Compound & Functional & Remark & Result \\
\hline
P63/mmc Ru(0001) on Fm-3m BaS(100) & r2SCAN+rVV10 & this method failed a lab check: work of separation & work of separation 1.17 J/m2 \\
monoclinic Cu6Sn5(100) on a TiO2(101) [I41/amd] substrate & r2SCAN+rVV10 & this method failed a lab check: work of separation & work of separation 0.676 J/m2 \\
tetragonal Co2B(110) on a hexagonal Ru(0001) substrate & r2SCAN+rVV10 & - & work of separation 4.86 J/m2; shortest interatomic distance across the interface 2.31 Å; work function difference (Co2B minus Ru) -0.210 eV \\
rhombohedral KLuS2(0001) on a hexagonal MoSe2(0001) substrate & r2SCAN+rVV10 & - & work of separation 0.307 J/m2; shortest interatomic distance across the interface 3.28 Å; interfacial dipole energy -2.80 eV \\
Ag(111) on a rock salt-structured VC(110) substrate & r2SCAN+rVV10 & - & work of separation 2.45 J/m2; Wad (capped at 2γ_metal) 2.45 J/m2; Young's contact angle 12.7 °; interface distance d_int 2.08 Å \\
hexagonal Pr(0001) on an orthorhombic TiSi(001) substrate & r2SCAN+rVV10 & - & work of separation 2.72 J/m2; shortest interatomic distance across the interface 3.00 Å; work function difference (Pr minus TiSi) -0.587 eV \\
rhombohedral AlF3(01-12) on a hexagonal BaNiO3(11-20) substrate, fit 2 & r2SCAN+rVV10 & - & work of separation 1.99 J/m2; shortest interatomic distance across the interface 1.85 Å; interfacial dipole energy 3.25 eV \\
Fm-3m Pb(111) on Pm-3m NdB6(111) & r2SCAN+rVV10 & - & work of separation 0.919 J/m2; shortest interatomic distance across the interface 2.70 Å; work function difference (Pb minus NdB6) -0.203 eV \\
F-43m SiC(110) on R-3m Sb2Te2Se(0001) & r2SCAN+rVV10 & - & work of separation 0.534 J/m2; shortest interatomic distance across the interface 2.14 Å; interfacial dipole energy 0.912 eV \\
tetragonal ZnIn2Te4(100) on a cubic InP(100) substrate, fit 2 & r2SCAN+rVV10 & - & work of separation 1.23 J/m2; shortest interatomic distance across the interface 2.29 Å; interfacial dipole energy 0.480 eV \\
monoclinic TaSb2(20-1) on a cubic CsH(100) substrate & r2SCAN+rVV10 & this method failed a lab check: work of separation & work of separation 0.429 J/m2 \\
rhombohedral Y6WO12(11-20) on a monoclinic Ga2O3(100) substrate & r2SCAN+rVV10 & - & work of separation 0.871 J/m2; shortest interatomic distance across the interface 1.90 Å; interfacial dipole energy -1.43 eV \\
Pnma Ca2Sn(100) on I-42m Ag2BaGeS4(001) & r2SCAN+rVV10 & - & work of separation 1.02 J/m2; shortest interatomic distance across the interface 2.66 Å; interfacial dipole energy -1.13 eV \\
tetragonal HfO2(001) on a rhombohedral MgTiO3(10-14) substrate, fit 3 & r2SCAN+rVV10 & - & work of separation 1.77 J/m2; shortest interatomic distance across the interface 1.90 Å; interfacial dipole energy 0.290 eV \\
Ir(111) on BeAl2O4(100) (olivine structure) & r2SCAN+rVV10 & this method failed a lab check: a work of adhesion's change between two substrates & work of separation 1.50 J/m2; Wad (capped at 2γ_metal) 1.50 J/m2; Young's contact angle 119 ° \\
P42/nmc Nb4O5(100) on Fm-3m Au(111), fit 2 & r2SCAN+rVV10 & - & work of separation 2.82 J/m2; shortest interatomic distance across the interface 2.65 Å; work function difference (Nb4O5 minus Au) -1.19 eV \\
tetragonal La2BiO2(101) on an orthorhombic CaPtO3(010) substrate & r2SCAN+rVV10 & this method failed a lab check: work of separation & work of separation 3.14 J/m2 \\
cubic PbSe(100) on a cubic Xe(100) substrate & r2SCAN+rVV10 & - & work of separation 0.180 J/m2; shortest interatomic distance across the interface 4.25 Å; interfacial dipole energy 0.189 eV \\
Immm Nb3B4(001) on R-3 MgPSe3(0001) & r2SCAN+rVV10 & this method failed a lab check: work of separation & work of separation 2.76 J/m2 \\
trigonal Mg3Sb2(0001) on a cubic RuS2(100) substrate & r2SCAN+rVV10 & - & work of separation 1.01 J/m2; shortest interatomic distance across the interface 2.37 Å; interfacial dipole energy -0.605 eV \\
cubic RuAl(100) on a cubic Y2O3(110) substrate, fit 2 & r2SCAN+rVV10 & this method failed a lab check: work of separation & work of separation 2.02 J/m2 \\
orthorhombic Si2CN4(100) on a cubic NaBr(110) substrate & r2SCAN+rVV10 & - & work of separation 0.456 J/m2; shortest interatomic distance across the interface 2.37 Å; interfacial dipole energy 0.837 eV \\
P-3m1 CaMg2N2(0001) on Fm-3m SrS(100) & r2SCAN+rVV10 & - & work of separation 0.552 J/m2; shortest interatomic distance across the interface 2.64 Å; interfacial dipole energy 0.477 eV \\
P42/mnm GeO2(100) on R-3 MgPdF6(11-20) & r2SCAN+rVV10 & - & work of separation 0.533 J/m2; shortest interatomic distance across the interface 1.96 Å; interfacial dipole energy -0.195 eV \\